Simulation summary

Within DFT (PBEsol), a neutral K vacancy (site 1 of 2) in K3In2Br5 (I4/mmm) (30-atom cell, from the pure elements) is found to have a formation energy of 3.11 eV.